r2SCAN+rVV10 predicts that the reaction C(CH3)3* → H* + CH2C(CH3)2(g) (β-hydride elimination; the group's β H atom goes to a surface Ga atom that is two bonds from its site) at the two atoms of one dimer (Ga-C(CH3)3 and bare As) on otherwise clean GaAs(001)–c(4 × 4)-α (middle dimer in its block, cell area 1.28 nm²) has a H-Ga distance at the transition state (a bond that the reaction forms) of 1.64 Å, a C-H distance at the transition state (a bond that the reaction breaks) of 1.83 Å, a Ga-C distance at the transition state (a bond that the reaction breaks, shorter of two) of 2.31 Å, a Ga-C distance at the transition state (a bond that the reaction breaks, longer of two) of 3.04 Å and a lower bound on the transition state's imaginary frequency of 581 cm-1.
r2SCAN meta-GGA gives a Ga atom (bonded to 5 O; 3.21 Å from the defect) at an O vacancy holding two H (charge +2; as one H on metal and a hydroxyl; the missing O was bonded to 2 In, 1 Ga and 1 Zn; nearest metals Zn at 1.8 Å, Ga at 1.9 Å, In at 2.8 Å, In at 2.8 Å and In at 3.2 Å) in amorphous In-Ga-Zn oxide (In:Ga:Zn = 3:2:1) (remark: such values missed their lab check; a learned potential made the glass) a quadrupole coupling C_Q of ⁷¹Ga of -29.1 MHz and a field-gradient asymmetry η of 0.61.
binary-encounter-Bethe (BEB) theory on G0W0 levels//ωB97X-D3(BJ) gives gaseous SbS2 (name: antimony disulfide) (remark: not checked against measurements) an electron energy at the peak of the ionization cross section of 54 eV.
r2SCAN on r2SCAN+rVV10 geometries gives lanthanum replacing hafnium paired with a vacancy of oxygen at the 180-degree domain wall on (110) in polar orthorhombic (Pca21) Hf₀.₅Zr₀.₅O₂ (tetragonal pattern inverted, polar layers aligned, layer-by-layer cation ordering along c, defect charge q = +1, located at (0, 0, 0) and (0.25, -0.25, -0.25) of the non-polar parent cell, 3-coordinate O site, one defect per 74 Å² of wall, oxygen crossing the cation plane as the wall moves) (remark: not checked against measurements; depends on the cell's width) a barrier for the same area of wall without the defect of 0.262 eV.
r2SCAN+rVV10 predicts that a neutral Bi atom on Si's site in clean Si(001)-2×1, with its top layer of As (2.36 nm² cell) has a mean length of the Bi atom's bonds to the host (in the second atomic layer) of 2.78 Å, a mean length of the Bi atom's bonds to the host (in the third atomic layer (between the dimer rows)) of 2.69 Å, a mean length of the Bi atom's bonds to the host (in the fourth atomic layer (between the dimer rows)) of 2.69 Å, a mean length of the Bi atom's bonds to the host (in the fourth atomic layer (under a dimer row)) of 2.60 Å, a mean length of the Bi atom's bonds to the host (in the sixth atomic layer) of 2.64 Å and a mean length of the Bi atom's bonds to the host (in the ninth atomic layer) of 2.63 Å.
HISS predicts that near-interface trivalent germanium (two Ge back bonds, one O back bond), GeO₂ on Ge(001) (0.9 Å into the Ge from interface 1, total charge 0, reaction: among the atoms of Ge-Cl + H2O, a step that breaks Ge-Cl and O-H and forms Ge-O, Ge-Cl, Ge-O and O-H) (remark: one path at one site in one model; may include a change elsewhere in the stack; not checked against measurements) has an energy of the initial state relative to the neutral passivated site alone and H2O in the gas of -0.10 eV and an energy of the final state relative to the neutral passivated site alone and H2O in the gas of -0.08 eV.
ωB97M-V/SMD//B3LYP-D4 gives the second TS of NH₃-promoted hydrolytic Si–N bond scission in aqueous Si(NHSiH₃)(NH₂)₂-NHSiH₃ (a molecular model of silicon nitride) (3 further explicit waters, etchant at 1 mol/L, associative path; at this point: 2 H transfers) a Si-N Wiberg bond order (bond to the leaving group) of 0.68, an intrinsic atomic orbital charge on the central Si of 1.69 e and an intrinsic atomic orbital charge on the leaving N of -1.15 e.
HSE06+D3(BJ) gives the oxygen vacancy near the interface between amorphous Al₂O₃ and SnO(001) (site in the amorphous Al₂O₃ film, 2.6 Å off interface 2, CN = 3 (Al)) (remark: one site in one model; shallow levels aren't counted; a lower structure may be missing) a stable charge with the Fermi level at the VBM of SnO of 2 e and a stable charge with the Fermi level at the CBM of SnO of 0.00 e.
ωB97X-D3(BJ) predicts that the transition state of the gas-phase ligand exchange Ti(CH3)2Cp2 + AlCl3 → Ti(CH3)2CpCl + AlCpCl2 (singlet path, step 1 of 2) has a Ti-C distance (bond that the reaction breaks) of 2.32 Å, a Ti-C Mayer bond order (bond that the reaction breaks) of 0.89, a Al-Cl distance (bond that the reaction breaks) of 2.12 Å, a Al-Cl Mayer bond order (bond that the reaction breaks) of 1.05, a Ti-Cl distance (bond that the reaction forms) of 3.83 Å and a Ti-Cl Mayer bond order (bond that the reaction forms) of 0.07.
rev-vdW-DF2 predicts that the elementary step CH₃C(C)NCCHN* → CH₃C(C)NC* + HCN* over the Al/Co termination of CoAl(110) after deposition of 14.3 Al atoms per nm² (lateral cell area: 0.91 nm²) (remark: the barrier may be too high, as the path starts above the reactants' lowest state; the surface itself rearranges; the barrier may be too low, as DFT didn't follow the whole path) has a C-C distance in the transition state (breaking bond) of 2.27 Å, a magnitude of the transition state's imaginary frequency (rigid slab) of 118 cm-1 and a zero-point correction to the forward barrier of -0.10 eV.
rev-vdW-DF2 gives the SiH₃CH₃* fragmentation step giving CH₃* + SiH₃* on an W(110) slab (remark: this method missed its lab check; it probably has a faster way to split) an activation barrier from the adsorbed reactant of 1.06 eV and an energy of the transition state relative to the gas-phase reactant of -1.78 eV.
r2SCAN+rVV10 gives a short-circuited capacitor of tetragonal P4mm PbTiO₃(001) with VN(001) electrodes (16 cation planes thick, ending in TiO2 below and PbO above, rock-salt VN strained to fit the film, abrupt single-domain model, polarized away from the top interface, at the interface that the polarization points toward) (remark: not checked against measurements; the electrode is strained by up to 5.3%) an areal density of contacts from the film's O to the electrode's V of 13.3 per nm², a shortest length of contacts from the film's O to the electrode's V of 2.07 Å, a mean length of contacts from the film's O to the electrode's V of 2.07 Å, an areal density of contacts from the film's Ti to the electrode's N of 6.6 per nm², a shortest length of contacts from the film's Ti to the electrode's N of 2.13 Å and a mean length of contacts from the film's Ti to the electrode's N of 2.13 Å.
DD-PBE0 on HSE06 geometries predicts that the (Cl_O–Zn_Al) defect complex in alpha-aluminum oxide (charge +1, spin 1/2, about C1 symmetry, nucleus: Al with 5 O at 1.78 to 2.03 Å and 1 Cl at 2.25 Å, 2.03 Å from the atom with the most spin) (remark: the sign means little, as η is near 1) has a quadrupole coupling eQVzz/h of ²⁷Al of 5.39 MHz.
optB88-vdW//rev-vdW-DF2 predicts that the surface step RuH₂* + H* → RuH* + H₂* on the Al/Ru-terminated (110) face of RuAl (remark: this method puts whole depositions too far uphill) has a reaction energy (each species adsorbed separately) of 0.29 eV.
RPBE on r2SCAN geometries gives the point defect Li_Ta in hexagonal tantalum nitride (P6̄2m) (lowest-energy inequivalent site, rich limits bounded by the elemental phases or spontaneous vacancy formation, competing compounds not considered) (remark: not checked against measurements; may not be converged with the cell's size) a solution energy (Ta-rich, Li from bulk Li) of 0.36 eV and a solution energy (N-rich, Li from bulk Li) of -1.61 eV.
RPBE on rescaled r2SCAN geometries gives a free-standing 1.24 nm thick (111) film of NiSi2 (Fm-3m) (12 atomic layers, both faces Si-terminated and cut 0.78 Å above the next Ni layer, with 8 N atoms/nm² adsorbed in an ordered layer on the top face) (remark: not checked against measurements) an adsorption energy per N atom (against ½ N2, negative if bound, without zero-point energy) of 1.59 eV.
HSE06 hybrid DFT predicts that a substitutional vanadium impurity at the As site in monoclinic arsenic tritelluride (4i site, CN = 6 (Te), d_avg = 2.87 Å, each μ equal to that of the pure element) (remark: a hybrid suits this metal reservoir poorly; not checked against measurements) has a formation energy with Fermi level in mid gap of -2.08 eV, a most stable charge with Fermi level in mid gap of 0.00 e, a formation energy with Fermi level at valence band top (charge 0) of -2.08 eV and a formation energy with Fermi level at valence band top (charge -1) of -1.71 eV.
RPBE gives the point defect Be_Co in fcc cobalt (remark: this method missed its lab check) a change in formation energy at a hydrostatic volume change of -1.5% of -55 meV, a change in formation energy at a hydrostatic volume change of +1.5% of 51 meV, a change in formation energy at -2% biaxial strain in the (111) plane of -124 meV, a change in formation energy at +2% biaxial strain in the (111) plane of 86 meV, a change in formation energy at -1% strain under uniaxial stress along [100] of -12 meV and a change in formation energy at +1% strain under uniaxial stress along [100] of 7 meV.
BEEF-vdW + harmonic transition-state theory on rescaled rev-vdW-DF2 geometries and vibrations gives inward diffusion of F at the Al-terminated θ-CuAl2(001) surface (1.4 F atoms/nm², from its most stable site on the surface to that up to 2.15 Å deep) (remark: not checked against measurements; not fully relaxed) a log10 of the rate constant in s⁻¹ (200 °C) of -11.6, a log10 of the rate constant in s⁻¹ (300 °C) of -7.4 and a log10 of the rate constant in s⁻¹ (400 °C) of -4.4.
PW6B95-D3(BJ)//ωB97X-D3(BJ) predicts that SnClI₃ + HI → SnI₄ + HCl (gas-phase protonolysis) has a reaction enthalpy at 298 K of -24.5 kJ/mol.
harmonic transition-state theory on rev-vdW-DF2 gives the reaction Ru(hfac)2(CO)2* + H* → Ru(hfac)(CO)2* + Hhfac* on Ru(0001) precovered with 5.0 H per nm² (1.59 nm² cell, Hhfac: hexafluoroacetylacetone (enol), hfac: hexafluoroacetylacetonate) (remark: this method missed its lab check on clean surfaces' barriers; the layer rearranges into a higher form than its reference, and a lower one may exist; the search may have missed a lower arrangement of the layer; DFT didn't follow the whole path; may be too fast, as any rise to the separated fragments isn't counted) a log10 of the forward rate constant in s⁻¹ (200 °C, per site at unit coverages) of 3.0, a log10 of the forward rate constant in s⁻¹ (300 °C, per site at unit coverages) of 5.0 and a log10 of the forward rate constant in s⁻¹ (400 °C, per site at unit coverages) of 6.4.
transition-state theory on PBEsol gives Bi/Ti(0001) (single adatom) (remark: the same calculation in r2SCAN+rVV10 missed its lab check on barriers; the saddle is unconfirmed; the program warned about an electronic state; only a scale, as the barrier is under 3 kT) a rate per path of hopping in the easiest direction (25 °C) of 2.5e+11 s⁻¹, a rate per path of hopping in the easiest direction (100 °C) of 3.4e+11 s⁻¹, a rate per path of hopping in the easiest direction (250 °C) of 4.8e+11 s⁻¹ and a rate per path of hopping in the easiest direction (400 °C) of 5.8e+11 s⁻¹.
r2SCAN meta-GGA predicts that Ni at the Ir(111)‖3C-SiC(111) coincidence interface, SiC being Si-terminated (area per solute 0.77 nm², supercell with 4:3 surface cells, rotation angle 30°, in-plane strains in SiC of 1.9% and 1.9%) (remark: not checked against measurements; an idealized interface, with no sites tried inside the SiC) has a segregation energy from a substitutional site in bulk Ir (negative if bound) (most stable site) of -0.31 eV.
optB88-vdW//rev-vdW-DF2 predicts that N₂* dissociation to 2 N* on NH/Rh(211) at a coverage of 9.4 NH/nm² (lateral cell area: 1.07 nm²) (remark: not checked against measurements; the layer rearranges into a higher form than its reference, and a lower one may exist) has a reaction energy (each species adsorbed separately) of 2.14 eV.
r2SCAN+rVV10//rev-vdW-DF2 gives SiH₂I(ads) → SiHI(ads) + H(ads) on CoSi₂(110) with mixed Co/Si termination (remark: the same calculation in rev-vdW-DF2 missed its lab check) an activation barrier from the adsorbed reactant of 0.04 eV.
r2SCAN + T-matrix and Boltzmann transport gives the point defect Bi_Ga in monoclinic gallium(III) oxide (oct. Ga site, uncharged, defect conc. 1E20/cm³, direction-averaged) (remark: this method missed its lab check) a lattice thermal conductivity at 300 K (with only the defect's mass change) of 15.1 W/(m K) and a lattice thermal conductivity at 300 K (with only the defect's force-constant change) of 14.2 W/(m K).
HSE06 on r2SCAN geometries gives an In atom (bonded to 5 O; 3.63 Å from the defect) at an O vacancy (charge 0; the missing O was bonded to 3 In and 1 Ga; nearest metals In at 1.7 Å, Ga at 1.8 Å, In at 2.2 Å, In at 2.6 Å and Ga at 3.0 Å) in amorphous In-Ga mixed oxide with a molar In-to-Ga ratio of 1:1 (remark: such values missed their lab check, which had only other elements; a learned potential made the glass) a quadrupole coupling C_Q of ¹¹⁵In of -131 MHz.
r2SCAN+rVV10 predicts that O-deficient, Y-doped monoclinic ZrO₂ (P21/c), 12.5% of cation sites holding Y and 3.12% of O sites empty for charge neutrality (on a (001) polar-phase template at 0% epitaxial strain, in its own energetically favored orientation, one Zr₂₈Y₄O₆₂ quasirandom configuration) has a volume per cation site of 35.48 Å³ and a mean in-plane stress (positive if tensile) of -0.9 GPa.
r2SCAN+rVV10 predicts that the Re_2 cluster on a 1T-HfS₂ monolayer (not reacted with the substrate) (remark: this method missed its lab check; rests on an intact structure that is metastable against reacting with the surface; its magnetic state differs between methods; the flat form isn't level) has an energy of the heaped or upright form less the flat-lying form of -0.13 eV.
binary-encounter-Bethe (BEB) theory on G0W0 levels//ωB97X-D3(BJ) predicts that gaseous La(SH)3 (name: tris(sulfanyl)lanthanum) (remark: not checked against measurements) has an electron-impact ionization rate coefficient (Maxwellian electrons, kT = 2 eV) of 1e-15 m³/s, an electron-impact ionization rate coefficient (Maxwellian electrons, kT = 3 eV) of 7.3e-15 m³/s, an electron-impact ionization rate coefficient (Maxwellian electrons, kT = 5 eV) of 4e-14 m³/s and an electron-impact ionization rate coefficient (Maxwellian electrons, kT = 10 eV) of 1.7e-13 m³/s.
HSE06 (partly with r2SCAN force constants) + T-matrix and Boltzmann transport gives Fe on Si's site in 3C-SiC (F-43m) (charge +2, 2 unpaired electrons, no free-carrier scattering, 1e20 defects/cm³, 300 K, relaxation-time approximation) (remark: the same calculation in r2SCAN missed its lab check on dopants that give free carriers; the defect's scattering is probably a little low; leaves out scattering by the defect's spin or reorientation; may not be converged in the phonon mesh; from a small supercell, whose images affect the defect strongly) a phonon frequency (below which 50% of the heat is carried) of 2.7 THz and a phonon mean free path (below which 50% of the heat is carried) of 1200 nm.
r2SCAN meta-GGA gives an H atom (neighbours Zn at 1.76 Å (which has 3 O), Zn at 1.78 Å (3 O), Zn at 1.88 Å (3 O); nearest O at 2.70 and 2.79 Å) at an O vacancy holding one H (charge -1; as H on metal; the missing O was bonded to 4 Zn; nearest metals Zn at 1.9 Å, Zn at 1.9 Å, Zn at 2.0 Å, Zn at 2.5 Å and In at 3.0 Å) in amorphous In-Zn mixed oxide with a molar In-to-Zn ratio of 1:5 (remark: such values missed their lab check, which had only other elements; a learned potential made the glass; it may ionize in a larger cell; metals trap two of the electrons, and in HSE06 such forms are almost never as stable as charge +1) a quadrupole coupling C_Q of ²H of 0.038 MHz and a field-gradient asymmetry η of 0.80.